PBEsol predicts that CaO<sub>6</sub>SnSrTi in Pmmm, orthorhombic has a formation energy of -2.72 eV/atom.
SevenNet-0 (machine-learned potential) gives Pb2LaTaO6 in Pmm2 a formation energy of -2.30 eV/atom.
LDA predicts that tin cadmium oxide (Sn<sub>2</sub>CdO<sub>3</sub>) in P4/nmm, tetragonal has a formation energy of -1.13 eV/atom.
rSCAN gives hafnium tantalum carbide (HfTa<sub>2</sub>C<sub>3</sub>) in P-3m1, trigonal (remark: doubtful: it includes the strain energy of another functional's geometry) a formation energy of -0.92 eV/atom.
LDA predicts that tantalum tungsten selenide (TaWSe<sub>4</sub>) in P-6m2, hexagonal (remark: doubtful: it includes the strain energy of another functional's geometry) has a formation energy of -0.69 eV/atom.
PBEsol gives SSe<sub>3</sub>Sn<sub>6</sub>Te<sub>2</sub> in P3m1, trigonal a formation energy of -0.39 eV/atom.
r2SCAN gives lead hafnium tin sulfide (Pb<sub>3</sub>HfSn<sub>2</sub>S<sub>9</sub>) in Cmmm, orthorhombic a formation energy of -0.55 eV/atom.
PBEsol gives AsIn<sub>2</sub>P in Cm, monoclinic a formation energy of -0.19 eV/atom.
r2SCAN+rVV10 predicts that a two-dimensional structure of lithium scandium gallium sulfide (Li<sub>3</sub>ScGa<sub>2</sub>S<sub>6</sub>) has a formation energy of -1.19 eV/atom.
PBE gives cadmium selenide (CdSe) in P3<sub>2</sub>21, trigonal a formation energy of -0.52 eV/atom. As measured, CdSe (α, P63mc) has a formation enthalpy of -136.4 kJ/mol (298.15 K, emf).
MACE-MPA-0 (machine-learned potential) predicts that HfZr3O8 in P2 has a formation energy of -3.55 eV/atom.
PBEsol gives potassium sodium beryllium fluoride (KNaBeF<sub>4</sub>) in P6<sub>3</sub>, hexagonal a formation energy of -2.98 eV/atom.
PBE gives cadmium zinc selenide (CdZnSe<sub>2</sub>) in P3m1, trigonal a formation energy of -0.64 eV/atom.
PBEsol gives CNTa<sub>2</sub>Ti<sub>2</sub> in Pm, monoclinic (remark: doubtful: it includes the strain energy of another functional's geometry) a formation energy of -0.95 eV/atom.
PBE predicts that Al<sub>2</sub>AsP in R3m, rhombohedral (remark: doubtful: it includes the strain energy of another functional's geometry) has a formation energy of -0.55 eV/atom.
PW91 predicts that intermetallic W<sub>2</sub>Fe<sub>4</sub>ZnSn in R-3m, rhombohedral (spins ferromagnetic) (remark: doubtful: it includes the strain energy of another functional's geometry) has a formation energy of 0.13 eV/atom.